Relaxed structures from a DFT study of Te on P's site at the In core of the 30° Shockley partial in InP (F-43m)

They can include metastable forms and reference structures, such as a clean host or a free molecule. Learned potentials proposed many of the starting structures, and made any amorphous part.

The defect in the dipole's cell (In288P287Te, charge +2, net moment 1 μB), relaxed in r2SCAN:
576
Lattice="22.3452 -20.4671 0.9988 21.172 20.4671 -0.9253 0 0 16.707" pbc="T T T"
P 13.006 9.779 -0.404
P 27.511 9.778 -0.252
In 15.435 10.615 -0.28
In 29.903 10.65 -0.337
P 15.465 13.184 -0.262
P 17.896 6.384 -0.227
P 25.14 6.374 -0.189
In 20.313 7.224 -0.189
In 27.54 7.226 -0.243
P 20.284 9.78 -0.209
In 22.697 10.626 -0.201
P 22.7 13.183 -0.166
In 17.892 14.03 -0.18
In 25.105 14.035 -0.199
P 22.809 2.966 -0.102
In 25.209 3.821 -0.122
P 17.965 16.597 -0.09
P 25.13 16.59 -0.118
In 20.394 17.471 -0.066
In 15.86 0.44 0.037
In 22.933 0.413 0.032
P 13.523 -0.48 0.14
In 27.985 -2.988 0.248
In 13.548 -3.034 0.293
P 30.502 -7.26 0.396
P 32.916 -3.809 0.379
In 11.175 -6.563 0.484
In 32.918 -6.397 0.488
P 11.226 -4.049 0.494
P 8.736 -7.279 0.621
In 6.348 -3.006 0.738
In 35.385 -3.242 0.789
P 6.396 -0.444 0.871
In 4.065 0.469 0.99
P 42.943 -0.434 1.089
Te 35.568 -0.401 1.199
In 40.559 0.454 1.157
P 4.41 3.002 1.243
In 6.863 3.829 1.305
P 6.921 6.385 1.421
In 35.918 3.891 1.515
P 9.976 -0.638 1.632
P 35.973 6.436 1.553
In 9.36 7.193 1.619
P 11.893 2.919 1.718
P 33.5 3.175 1.711
In 31.137 7.298 1.711
P 31.13 9.839 1.733
In 11.792 10.648 1.668
In 14.303 3.821 1.845
P 14.245 6.378 1.765
P 28.761 6.388 1.837
P 16.655 9.781 1.819
In 26.309 10.628 1.843
In 28.815 3.833 1.914
P 21.525 6.375 1.907
In 16.669 7.221 1.85
In 23.933 7.223 1.901
P 23.903 9.778 1.884
In 19.074 10.627 1.878
P 19.092 13.189 1.911
P 26.305 13.183 1.875
In 21.508 14.042 1.929
P 31.196 -0.477 2.014
P 19.184 2.973 1.957
P 26.425 2.967 1.97
In 21.595 3.82 1.976
P 21.566 16.601 2.018
In 23.98 17.468 1.995
P 24.17 -0.445 2.118
In 12.246 0.409 2.143
In 19.348 0.425 2.139
In 26.562 0.416 2.087
In 21.946 -16.612 2.244
P 16.948 -0.427 2.187
P 19.525 -17.463 2.288
P 22.007 -14.057 2.332
In 24.426 -13.21 2.34
In 21.993 -6.392 2.341
P 21.925 -3.838 2.265
In 17.102 -2.979 2.3
In 24.335 -2.996 2.276
In 17.205 -13.18 2.393
P 24.443 -10.652 2.372
P 17.201 -10.632 2.424
In 19.612 -9.788 2.374
In 26.864 -9.814 2.419
P 26.849 -7.254 2.389
P 19.581 -7.235 2.358
In 14.752 -6.399 2.447
P 29.224 -3.85 2.366
P 14.708 -3.845 2.408
In 31.64 -2.974 2.424
In 29.267 -6.411 2.468
In 9.963 -3.102 2.477
In 33.295 0.788 2.516
P 31.724 -10.697 2.565
In 12.373 -9.809 2.567
P 12.356 -7.263 2.608
P 34.158 -7.238 2.605
In 7.532 -6.434 2.718
In 36.602 -6.451 2.832
P 7.559 -3.884 2.775
In 7.827 0.428 2.801
P 36.657 -3.877 2.914
In 39.104 -3.018 2.998
P 2.972 -0.439 3.094
In 0.588 0.439 3.148
P 39.375 -0.46 3.231
P 8.137 2.927 3.377
In 37.069 0.494 3.535
P 37.106 3.039 3.593
In 10.595 3.719 3.746
P 10.585 6.303 3.73
In 34.777 7.284 3.66
In 32.361 4.035 3.847
P 32.342 6.548 3.811
In 13.001 7.201 3.836
P 13.006 9.777 3.775
In 29.923 10.662 3.835
In 27.553 7.24 3.928
P 27.524 9.793 3.922
In 15.433 10.615 3.901
P 15.463 13.181 3.929
P 15.527 2.968 3.97
P 30.038 2.965 3.985
In 17.953 3.814 4.028
P 17.888 6.371 3.95
P 25.153 6.378 3.986
In 20.306 7.22 3.988
P 20.287 9.779 3.966
In 22.7 10.632 3.974
P 22.715 13.192 4.007
In 17.886 14.034 4.002
In 25.124 14.051 3.976
P 22.817 2.969 4.072
In 25.215 3.823 4.052
P 17.941 16.598 4.094
P 25.191 16.613 4.055
In 20.369 17.458 4.114
P 27.703 -0.463 4.223
P 20.586 -0.438 4.213
In 15.661 0.424 4.237
In 22.978 0.419 4.202
In 30.074 0.384 4.158
P 23.132 -17.473 4.329
In 25.557 -16.611 4.337
In 20.719 -2.988 4.35
In 18.349 -16.589 4.397
P 25.629 -14.056 4.432
In 20.81 -13.194 4.427
P 23.204 -7.242 4.437
In 18.379 -6.39 4.449
P 25.556 -3.852 4.384
P 18.318 -3.838 4.381
In 27.97 -3.006 4.429
P 13.222 -0.436 4.369
P 18.396 -14.039 4.472
In 28.055 -13.214 4.501
P 28.089 -10.651 4.519
P 20.814 -10.639 4.461
In 16.004 -9.788 4.524
In 23.23 -9.798 4.457
P 15.976 -7.241 4.518
In 25.622 -6.408 4.467
In 13.476 -2.985 4.474
P 13.604 -10.646 4.619
In 30.517 -9.809 4.632
P 30.528 -7.232 4.572
P 32.979 -3.742 4.558
In 11.113 -6.354 4.67
In 32.946 -6.338 4.664
P 11.057 -3.765 4.687
P 8.732 -7.255 4.796
In 6.435 -2.998 4.904
In 35.439 -2.995 5.003
P 6.738 -0.439 4.993
In 4.295 0.428 5.129
P 42.898 -0.45 5.284
In 33.569 0.683 5.277
In 40.527 0.433 5.366
P 4.447 2.982 5.407
P 35.803 -0.479 5.505
In 6.887 3.815 5.461
P 6.934 6.377 5.584
In 35.952 3.951 5.709
P 35.98 6.483 5.746
In 9.366 7.198 5.787
In 11.794 10.66 5.841
P 11.842 2.884 5.925
P 33.568 3.147 5.902
P 14.231 6.354 5.946
In 31.13 7.316 5.922
P 31.127 9.852 5.921
In 14.274 3.789 6.033
In 28.811 3.837 6.05
P 28.757 6.393 6.013
In 16.659 7.206 6.026
P 16.653 9.768 5.995
In 26.308 10.623 6.017
P 19.191 2.973 6.128
P 26.421 2.97 6.147
In 21.599 3.821 6.149
P 21.527 6.375 6.08
In 23.935 7.222 6.07
P 23.902 9.776 6.058
In 19.073 10.621 6.051
P 19.097 13.182 6.082
P 26.298 13.176 6.055
In 21.513 14.039 6.101
P 31.446 -0.392 6.231
P 21.575 16.599 6.182
In 23.987 17.476 6.151
P 16.969 -0.437 6.282
P 24.153 -0.446 6.32
In 19.362 0.424 6.272
In 26.538 0.419 6.306
In 21.937 -16.608 6.424
P 19.523 -17.477 6.469
P 22.004 -14.053 6.51
In 24.421 -13.197 6.518
P 24.446 -10.641 6.548
P 19.582 -7.23 6.543
In 21.994 -6.391 6.523
P 14.709 -3.854 6.534
P 21.925 -3.837 6.453
P 29.252 -3.824 6.538
In 17.101 -2.987 6.455
In 24.335 -2.996 6.459
In 17.218 -13.166 6.576
P 17.206 -10.619 6.611
In 19.617 -9.782 6.557
In 26.869 -9.802 6.598
P 26.863 -7.24 6.565
In 14.758 -6.406 6.604
In 29.285 -6.391 6.64
In 31.667 -2.926 6.586
In 12.105 0.401 6.563
P 31.728 -10.692 6.737
In 12.374 -9.814 6.7
P 12.359 -7.27 6.696
P 34.16 -7.227 6.778
In 7.526 -6.448 6.904
In 9.927 -3.1 6.915
In 36.595 -6.419 7.007
P 7.528 -3.903 6.995
P 36.652 -3.852 7.099
In 39.094 -2.998 7.191
P 3.012 -0.429 7.185
In 7.685 0.447 7.226
In 0.623 0.439 7.271
P 39.316 -0.442 7.444
In 36.944 0.477 7.587
P 8.093 2.965 7.577
P 9.934 -0.628 7.74
P 37.114 3.023 7.761
In 34.759 7.314 7.845
In 10.563 3.74 7.941
P 10.576 6.319 7.907
P 13.007 9.782 7.947
In 32.352 3.933 7.987
P 32.355 6.476 7.984
In 12.998 7.207 8.011
In 29.902 10.654 8.018
P 15.556 2.973 8.143
P 17.897 6.382 8.125
In 27.54 7.227 8.105
P 20.286 9.779 8.142
P 27.511 9.779 8.1
In 15.436 10.617 8.072
In 22.698 10.626 8.149
P 15.471 13.184 8.09
P 30.002 3.008 8.159
In 17.968 3.831 8.199
In 25.208 3.823 8.227
P 25.139 6.376 8.164
In 20.313 7.224 8.162
P 22.702 13.182 8.185
In 17.896 14.034 8.171
In 25.107 14.035 8.152
P 25.132 16.589 8.233
In 30.182 0.467 8.27
P 22.809 2.967 8.25
P 17.971 16.596 8.258
In 20.398 17.466 8.286
P 20.532 -0.433 8.398
P 27.802 -0.438 8.38
In 15.86 0.44 8.389
In 22.933 0.415 8.388
P 23.146 -17.474 8.495
In 25.57 -16.612 8.495
In 20.7 -2.983 8.527
P 13.523 -0.48 8.493
In 18.352 -16.602 8.576
P 25.635 -14.057 8.597
P 18.4 -14.048 8.65
In 20.811 -13.195 8.607
P 20.822 -10.64 8.639
In 23.236 -9.794 8.636
P 23.216 -7.238 8.614
In 18.364 -6.383 8.629
In 25.633 -6.397 8.641
P 18.294 -3.829 8.561
P 25.576 -3.839 8.56
In 13.548 -3.033 8.646
In 27.991 -2.988 8.597
In 28.064 -13.225 8.667
P 28.091 -10.659 8.692
In 15.988 -9.78 8.704
P 15.955 -7.228 8.7
P 30.526 -7.235 8.748
P 32.969 -3.753 8.73
P 13.573 -10.607 8.802
In 30.517 -9.813 8.807
In 11.175 -6.562 8.836
In 32.944 -6.344 8.839
P 11.226 -4.049 8.847
P 8.735 -7.276 8.975
In 6.348 -3.006 9.089
In 35.412 -2.972 9.174
P 6.4 -0.444 9.222
In 4.071 0.47 9.341
P 42.969 -0.442 9.444
In 40.584 0.43 9.502
P 35.638 -0.42 9.6
P 4.412 3.004 9.595
In 6.865 3.831 9.657
P 6.923 6.387 9.774
In 35.963 3.928 9.868
P 35.975 6.465 9.91
P 9.977 -0.638 9.983
In 9.362 7.197 9.971
In 11.796 10.654 10.017
P 11.893 2.919 10.071
P 33.548 3.166 10.088
P 14.246 6.377 10.116
In 31.132 7.308 10.069
P 31.127 9.847 10.091
In 14.303 3.82 10.198
P 28.755 6.398 10.191
In 16.671 7.217 10.202
P 16.658 9.775 10.167
P 23.902 9.78 10.237
In 19.077 10.624 10.229
In 26.308 10.63 10.195
P 26.304 13.184 10.228
P 19.182 2.974 10.309
P 26.417 2.971 10.322
In 21.591 3.823 10.327
In 28.801 3.846 10.253
P 21.522 6.377 10.259
In 23.93 7.226 10.251
P 19.097 13.185 10.261
In 21.512 14.038 10.282
In 23.984 17.466 10.348
P 31.304 -0.45 10.422
In 26.563 0.42 10.443
P 21.572 16.597 10.369
P 16.945 -0.427 10.54
P 24.172 -0.443 10.473
In 12.246 0.408 10.496
In 19.343 0.426 10.492
In 33.537 0.687 10.499
P 19.543 -17.48 10.641
In 21.953 -16.612 10.596
P 21.928 -3.836 10.619
In 24.338 -2.994 10.629
P 22.011 -14.056 10.685
In 17.213 -13.173 10.746
In 24.429 -13.207 10.693
P 24.447 -10.649 10.725
In 19.615 -9.784 10.727
P 19.584 -7.232 10.711
P 26.857 -7.247 10.742
In 21.995 -6.39 10.694
P 29.236 -3.838 10.719
In 17.101 -2.978 10.653
P 17.205 -10.626 10.778
In 26.868 -9.809 10.771
In 14.751 -6.396 10.801
In 29.278 -6.404 10.816
P 14.708 -3.843 10.762
In 9.962 -3.101 10.83
In 31.658 -2.983 10.765
P 31.727 -10.692 10.916
In 12.369 -9.801 10.921
P 12.354 -7.257 10.963
P 34.164 -7.232 10.952
In 7.531 -6.431 11.071
P 7.558 -3.881 11.129
In 36.6 -6.425 11.164
P 36.669 -3.856 11.239
In 7.828 0.428 11.155
In 39.116 -3.017 11.349
P 2.987 -0.442 11.446
In 0.608 0.439 11.497
P 39.374 -0.462 11.57
In 37.01 0.417 11.625
P 8.137 2.927 11.73
P 37.122 2.98 11.914
In 34.771 7.294 12.012
In 10.595 3.718 12.099
P 10.585 6.302 12.082
P 13.007 9.774 12.124
In 32.337 4.014 12.176
P 32.343 6.53 12.157
In 13.002 7.199 12.187
In 15.435 10.609 12.245
In 29.919 10.669 12.19
P 15.526 2.968 12.324
P 30.013 2.987 12.336
P 17.888 6.371 12.305
P 25.146 6.382 12.338
In 20.305 7.22 12.342
In 27.544 7.247 12.28
P 20.286 9.779 12.321
P 27.521 9.799 12.276
In 22.699 10.632 12.329
P 15.468 13.174 12.254
In 25.125 14.051 12.331
P 22.809 2.97 12.423
In 17.952 3.814 12.383
In 25.204 3.829 12.401
P 22.715 13.192 12.363
In 17.89 14.026 12.35
P 17.953 16.589 12.441
P 25.191 16.613 12.411
In 22.968 0.42 12.55
In 30.088 0.424 12.501
In 20.379 17.455 12.465
P 27.726 -0.456 12.567
P 20.579 -0.438 12.565
In 15.659 0.424 12.591
P 23.139 -17.473 12.682
In 18.35 -16.608 12.737
In 25.561 -16.611 12.69
P 18.317 -3.838 12.734
P 25.561 -3.848 12.737
In 20.718 -2.989 12.702
P 13.221 -0.435 12.722
P 18.396 -14.052 12.821
P 25.631 -14.055 12.785
In 20.808 -13.198 12.779
P 20.815 -10.642 12.814
In 23.23 -9.798 12.809
P 23.207 -7.241 12.79
In 18.378 -6.39 12.802
In 25.624 -6.405 12.818
In 13.475 -2.984 12.829
In 27.976 -3.003 12.78
In 28.057 -13.214 12.854
P 28.089 -10.651 12.871
In 16.003 -9.787 12.876
P 15.975 -7.24 12.871
P 30.527 -7.235 12.925
P 32.983 -3.763 12.904
P 13.6 -10.639 12.974
In 30.516 -9.813 12.985
In 11.111 -6.351 13.026
In 32.948 -6.358 13.015
P 11.056 -3.763 13.042
P 8.73 -7.249 13.151
In 6.435 -2.998 13.259
In 35.441 -3.021 13.32
P 6.739 -0.439 13.349
In 4.297 0.427 13.487
P 42.913 -0.452 13.625
P 35.779 -0.471 13.697
In 40.547 0.435 13.678
In 33.54 0.685 13.673
P 4.447 2.981 13.763
In 6.887 3.812 13.815
P 6.932 6.374 13.937
In 35.966 3.942 13.999
P 35.977 6.473 14.087
In 9.365 7.192 14.14
P 33.567 3.143 14.22
In 11.794 10.645 14.193
P 11.842 2.884 14.279
P 14.231 6.354 14.299
In 31.127 7.316 14.262
P 16.651 9.77 14.346
P 31.125 9.852 14.269
In 14.274 3.79 14.387
In 28.785 3.852 14.404
P 21.525 6.375 14.435
P 28.75 6.403 14.363
In 16.658 7.207 14.38
In 23.933 7.222 14.427
P 23.901 9.777 14.414
In 19.072 10.619 14.406
In 26.306 10.624 14.374
P 19.095 13.182 14.437
P 26.297 13.176 14.412
P 19.189 2.973 14.484
P 26.405 2.97 14.495
In 21.598 3.821 14.504
In 21.512 14.04 14.456
P 21.574 16.6 14.54
In 23.987 17.477 14.507
P 16.967 -0.437 14.636
P 31.431 -0.41 14.563
In 19.36 0.424 14.626
In 26.522 0.419 14.639
P 24.141 -0.448 14.662
P 19.527 -17.477 14.817
In 21.942 -16.608 14.775
P 21.923 -3.839 14.805
In 17.1 -2.987 14.809
In 24.333 -2.998 14.811
P 22.004 -14.053 14.862
In 17.216 -13.17 14.919
In 24.421 -13.198 14.87
P 24.445 -10.642 14.901
In 19.615 -9.785 14.908
P 19.581 -7.232 14.896
P 26.859 -7.242 14.918
In 21.992 -6.393 14.875
P 14.709 -3.854 14.888
P 29.246 -3.828 14.893
In 31.664 -2.955 14.921
In 12.105 0.401 14.918
P 17.204 -10.623 14.961
In 26.867 -9.804 14.951
In 14.757 -6.406 14.958
In 29.28 -6.398 14.992
P 31.726 -10.699 15.09
In 12.372 -9.814 15.057
P 12.358 -7.27 15.052
P 34.158 -7.243 15.132
In 36.603 -6.461 15.335
In 7.524 -6.447 15.261
In 9.926 -3.1 15.27
P 7.527 -3.902 15.351
P 36.67 -3.889 15.403
In 39.108 -3.021 15.536
P 3.006 -0.428 15.541
In 0.615 0.439 15.626
In 7.683 0.446 15.582
In 37.062 0.552 15.662
P 39.361 -0.461 15.763
P 8.092 2.963 15.932
P 9.933 -0.628 16.096
P 37.11 3.052 16.085
In 34.76 7.296 16.196
In 10.563 3.738 16.296
In 32.329 3.928 16.325
P 10.575 6.317 16.262
P 32.35 6.471 16.318
In 12.997 7.204 16.366
P 15.556 2.973 16.497
P 29.982 3.006 16.496
In 30.14 0.468 16.599
In 17.968 3.832 16.554
P 27.768 -0.443 16.708
P 20.532 -0.434 16.751
P 23.14 -17.475 16.85
In 18.357 -16.585 16.915
In 25.567 -16.616 16.85
P 18.293 -3.831 16.913
P 25.572 -3.843 16.912
In 20.699 -2.985 16.88
P 25.63 -14.061 16.951
P 18.399 -14.037 16.999
In 20.813 -13.192 16.959
In 28.059 -13.233 17.021
P 28.082 -10.669 17.046
P 20.82 -10.639 16.991
In 23.235 -9.795 16.989
P 23.213 -7.24 16.967
In 18.363 -6.386 16.981
In 25.629 -6.4 16.995
In 15.986 -9.785 17.056
P 15.954 -7.233 17.052
P 13.574 -10.621 17.153
In 30.507 -9.834 17.161
